{"formula": "SrRhAl4Si2", "sg": "P4/mmm", "xc": "DFT-r2SCAN", "energy of formation [eV/atom]": -0.58}
{"formula": "Fe2Pt", "sg": "Cmmm", "xc": "DFT-r2SCAN", "energy of formation [eV/atom]": -0.22}
{"formula": "BaSrLaCa3", "sg": "I4/mmm", "xc": "DFT-HSE06", "energy of formation [eV/atom]": 0.07}
{"formula": "ordered ZnS0.4Te0.6", "sg": "Imm2", "xc": "N12", "energy of formation [eV/atom]": -0.50}
{"formula": "ZrRuZnIn", "sg": "F-43m", "xc": "DFT (LDA)", "remark": "doubtful: it includes the strain energy of another functional's geometry", "energy of formation [eV/atom]": -0.22}
{"formula": "YGaF6", "sg": "R-3", "xc": "PET-MAD-S 1.6 (machine-learned potential)", "energy of formation [eV/atom]": -3.67}
{"formula": "Cu2HgSiSTeSe2", "sg": "Cm", "xc": "DFT-HSE06", "energy of formation [eV/atom]": -0.39}
{"formula": "Ni2CuGa", "sg": "I4/mmm", "xc": "PET-OMat-S (machine-learned potential)", "energy of formation [eV/atom]": -0.27}
{"formula": "YSc2AlN4", "sg": "Pmmm", "xc": "r2SCAN+SOC", "energy of formation [eV/atom]": -1.80}
{"formula": "ScGeSe3", "sg": "R-3", "xc": "rVV10", "energy of formation [eV/atom]": -0.94}
{"formula": "TaWRu4Ag2", "sg": "C2/m", "xc": "DFT-HSE06", "energy of formation [eV/atom]": 0.25}
{"formula": "NaPt2Se3", "sg": "R-3m", "xc": "PET-OMAD-S+D3(BJ) (machine-learned potential)", "remark": "doubtful: it relaxed to a cell whose proportions differ from the given one's by over 8%", "energy of formation [eV/atom]": -0.49}